DFT results

r²SCAN gives chalcopyrite AgInS2 (I-42d) (-3% biaxial strain in the (110) plane) an electron effective mass of 0.13 m_e.

optB88-vdW predicts that monoclinic C₄MoNbTa₂ (Cm, No. 8) (+2.4% biaxial strain in the (001) plane, other dimensions held) has a density of states within about 0.2 eV of the Fermi level of 0.314 states/eV per atom.

GGA-PBEsol predicts that SrNiSi2O6 (C2/c) (on the lattice of CaNiSi2O6) has a largest spin moment on one atom of 1.641 μB.

PET-MAD-S 1.6+D3(BJ) (machine-learned potential) gives Hg3S2Se (P3m1) a formation energy of -0.25 eV/atom.

PBE+D3(BJ) gives VAsO5 (P-1) (+3% biaxial strain in the (001) plane, other dimensions held) (remark: doubtful) an electron effective mass of 4.93 m_e.

PET-MAD-S 1.6+D3(BJ) (machine-learned potential) gives cubic OZn (F-43m, No. 216) a shear modulus (Hill average) of 38.33 GPa, a Young's modulus (Hill average) of 106.0 GPa, an elastic constant C11 of 172.3 GPa, an elastic constant C12 of 138.8 GPa, an elastic constant C44 of 65.97 GPa and a Poisson's ratio (Hill average) of 0.382. Experimentally, OZn (P63mc) has a Poisson's ratio of 0.36 (polycrystal, 298 K). Experimentally, OZn (wurtzite, P63mc) has a shear modulus of 45 GPa and a Young's modulus of 124 GPa.

GGA-PBEsol gives Zn3Te2S (Cmc21) a calculated band gap of 1.49 eV.

LDA predicts that monoclinic GeIn₂O₇Si (Cm, No. 8) has an electron effective mass of 0.30 m_e.

r²SCAN gives rhombohedral Al₃GaO₆ (R3, No. 146) (+2.4% biaxial strain in the (0001) plane) a hole mass (harmonic mean over directions) of 1.011 m_e.

PET-OMAD-S (machine-learned potential) gives monoclinic AlAs₂Ga₂P (Cm, No. 8) (remark: without LO-TO splitting) a highest zone-center phonon of 410 cm-1.

GGA-PBE predicts that rhombohedral Al₅N₆Sc (R3, No. 146) has a bulk modulus of 179 GPa.

GGA-PBEsol predicts that monoclinic GeSi₃ (C2/m, No. 12) has a volume of 20.8 Å³/atom.

rSCAN predicts that trigonal CdPbSe₂ (P3m1, No. 156) (remark: doubtful: it includes the strain energy of another functional's geometry) has a formation energy of -0.57 eV/atom.

GGA-PBE gives tetragonal CoMn₄Ni₅ (P4/mmm, No. 123) a formation energy of 0.00 eV/atom.

r²SCAN+D3(BJ) gives Al2PSb (P4/mmm) (at 1.5 GPa) a calculated band gap of 0.00 eV.

r²SCAN+rVV10 predicts that hexagonal GeSb₂Te₄ (R-3m, No. 166) has a volume of 30.9 Å³/atom.

rev-vdW-DF2 predicts that trigonal CGe₂Pb (P3m1, No. 156) (at 1.5 GPa) has a volume of 19.2 Å³/atom.

GGA-PBE predicts that MgCu2SnSe4 (C2/m) has a mean distance from the Cu site to its 6 nearest neighbours of 2.708 Å.

r²SCAN gives orthorhombic Ba₃Si₈Sr (Cmmm, No. 65) a density of states within about 0.4 eV of the Fermi level of 0.504 states/eV per atom.

GFN1-xTB (tight binding) predicts that SnSi3C4 (Amm2) (-0.8% uniaxial strain along [100]) has an electron effective mass of 0.42 m_e.

LDA gives Ba2SrHf3O9 (P4/mmm) a volume of 13.8 Å³/atom.

PBE+U gives Ag6V2O7 (P2/c) a lattice constant a of 8.344 Å, a lattice constant b of 5.287 Å, a lattice constant c of 11.99 Å and a β of the conventional cell of 116.1 °.

non-SCC DFTB+LJ (tight binding) gives an atomically thin sheet of MoS₂ (+1% uniaxial strain in its plane, at right angles to a shortest lattice vector) a calculated smallest direct gap of 1.587 eV.

GGA-PBEsol predicts that trigonal Cd₂S₃SeZn₂ (P3m1, No. 156) has a bulk modulus of 64 GPa.